DFT results

| formula | symmetry | system | method | remark | result |
|---|---|---|---|---|---|
| methyl-functionalized amorphous SiO$_2$ (model of SiOCH) with 2.8 Si-CH$_3$/nm² and 1.4 OH/nm² | - | reaction O-H* + Ru(EtCp)2 → O-Ru(EtCp)* + EtCpH (Ru(EtCp)2 = bis(ethylcyclopentadienyl)ruthenium) at a full inhibitor layer of hexamethyldisilazane (bound by SiMe3(NHSiMe3) + H* → SiC3H9* + SiC3H11N; 0.7 per nm²), at a gas pressure of 10 Pa, in a 1.45 nm² simulation cell | transition-state theory on ωB97M-V//r2SCAN+rVV10 | not checked against measurements; one patch of a glass that a learned potential made; the slab may have a lower form; with estimated vibrations | Arrhenius activation energy of the reaction from the adsorbed state (250 °C) 2.64 eV; log10 of the rate constant of the reaction from the adsorbed state in s⁻¹ (250 °C) -12.3; log10 of the reverse rate constant in s⁻¹ (250 °C) 6.4; Arrhenius activation energy of desorption of the gaseous product (250 °C) 1.37 eV; log10 of the rate constant of desorption of the gaseous product in s⁻¹ (250 °C) 6.1; log10 of the reaction probability per collision (250 °C) -24.1 |
| vacancy–substitutional complex V_Se–Cr_Mo in a freestanding 2H-MoSe$_2$ sheet | - | - | HSE06 hybrid DFT | may be a broken-symmetry spin state; such sites, shapes and spins missed their lab check | net spin moment (charge 0) 2 μB; net spin moment (charge -1) 1 μB; net spin moment (charge -2) 2 μB |
| SiC | #186 | P_Si at a 90° Si-core Shockley partial on the (0001) basal plane, 4H polytype, Burgers vector 1/3⟨1-100⟩, line along ⟨11-20⟩, glide plane (0001), core structure: glide set, with the double-period reconstruction, one defect per 12.3 Å of line | dielectric-dependent r2SCAN hybrid on r2SCAN geometries | the same calculation in r2SCAN missed its lab check in Si | binding energy to the dislocation (positive if they attract, charge +1) 0.76 eV |
| Zr-O bond-breaking step in wet etching of ZrO$_2$ (modeled by the ZrF$_3$-OZr(OH)$_3$ cluster) by liquid water | - | extra explicit H2O: 3, medium: pure water, reaction: hydrolysis | r2SCAN-D4/SMD//B3LYP-D4 | this method missed its lab check; the metal has fewer neighbors than in many solids, so may react far more easily than its film; the metal may hold too few waters; ωB97M-V's barriers on metals are below measured ones; forms with a further bridge, which can be much lower, were left out | Gibbs energy barrier at 25 °C (largest rise from the reactants or any minimum reached first) 42.8 kJ/mol; log10 of the Eyring rate per bond in s⁻¹ (25 °C, in pure water) 5.3 |
| Si(001)/SiO$_2$/Hf$_{0.5}$Zr$_{0.5}$O$_2$ stack | - | model's 9 Hf atoms bonded to six O in the amorphous Hf0.5Zr0.5O2 in a stack | PBEsol on HSE06 geometries | atoms' shifts narrowly missed their lab check; one small model of the interface; the frozen core made Hf's shifts 21% too large in test molecules | mean initial-state Hf 4f binding-energy shift (relative to the mean line inside the amorphous Hf0.5Zr0.5O2) 0.04 eV; lowest initial-state Hf 4f binding-energy shift (relative to the mean line inside the amorphous Hf0.5Zr0.5O2) -0.36 eV; highest initial-state Hf 4f binding-energy shift (relative to the mean line inside the amorphous Hf0.5Zr0.5O2) 0.30 eV |
| amorphous In-Ga-Zn-O (In:Ga:Zn = 1:1:2) | - | O atom (neighbours Ga at 1.88 Å (which has 4 O), Zn at 1.99 Å (5 O), Zn at 2.18 Å (4 O), In at 2.23 Å (6 O); 2.59 Å from the defect) at interstitial H (charge -1; as H on metal; nearest metals Zn at 1.7 Å, In at 2.1 Å, Zn at 2.3 Å, Ga at 2.6 Å and In at 3.2 Å) | r2SCAN meta-GGA | not checked against measurements; a learned potential made the glass; usually not the lowest form at this charge; without the cell's charged background, about 0.2 eV higher per unit of positive charge; with the core hole its sign may differ | initial-state O 1s binding-energy shift (relative to its element's mean in the defect-free film) 0.04 eV; initial-state O 1s binding-energy shift (relative to the same atom without the defect) -0.41 eV |
| CsCl-type RuAl(110)/7.9 Si atoms per nm²/CsCl-type RuAl(110) junction | - | stack order bottom → top, close-packed rows ∥ | LAK + Landauer transport | the same calculation in r2SCAN missed its lab check on sharp joins of pure metals; an idealized interface | specific resistance 1.69 fΩ m²; mean electron reflection probability 69.6 %; Landauer conductance per area 0.4122 ×10¹⁵ S/m² |
| elementary step CH$_2$C(O)O* + O* → CHC(O)O* + OH* on Ir(111) | - | - | harmonic transition-state theory on RPBE//rev-vdW-DF2 | - | log10 of the forward rate constant in s⁻¹ (200 °C, per site at unit coverages) -2.3; log10 of the forward rate constant in s⁻¹ (300 °C, per site at unit coverages) 0.4; log10 of the forward rate constant in s⁻¹ (400 °C, per site at unit coverages) 2.3; log10 of the backward rate constant in s⁻¹ (300 °C, per site at unit coverages) 0.6 |
| alpha-quartz GeO$_2$ | - | S$_{O}$ center, charge 0, atom: Ge with 3 O at 1.75 to 1.76 Å and 1 S at 2.17 Å, 2.2 Å from the defect | PBEsol ΔSCF on r2SCAN geometries | such values missed their lab check | core-level Ge 2p binding-energy shift (relative to the perfect crystal) -0.16 eV |
| beta-Si$_3$N$_4$ | - | P$_{N}$ center, lowest-energy structure taken separately for each charge | DD-r2SCAN | not checked against measurements | relaxation volume (charge +2, Fermi level at the valence band top) 12.5 Å³; relaxation volume (charge +2, Fermi level at the conduction band bottom) 17.0 Å³; slope of the formation energy with tensile biaxial strain in the (001) plane (charge +2, Fermi level at the valence band top) -618 meV/%; slope of the formation energy with tensile strain under uniaxial stress along [100] (charge +2, Fermi level at the valence band top) -178 meV/% |
| amorphous In-Ga-Zn-O (In:Ga:Zn = 2:1:3) | - | O atom (bonded to 1 Ga and 3 Zn; 3.75 Å from the defect) at interstitial H (charge -1; as H on metal; nearest metals Ga at 1.6 Å, Ga at 2.0 Å, Zn at 2.6 Å, Zn at 3.1 Å and In at 3.3 Å) | HSE06 on r2SCAN geometries | such values missed their lab check; a learned potential made the glass; usually not the lowest form at this charge | quadrupole coupling C_Q of ¹⁷O -2.54 MHz |
| cleavage of the Ge-H bond in GeH(GeH$_3$)$_2$-H (Ge cluster model) by aqueous HF$_2$⁻ | - | 4 additional explicit water molecules, 1 M etchant, direct pathway without adduct formation | B3LYP-D4/C-PCM | this method missed its lab check; ωB97M-V's barriers for Ge and SiGe are far above those from measured etch rates | Gibbs energy rise at 25 °C (between the two points that set ωB97M-V's barrier) 133.5 kJ/mol |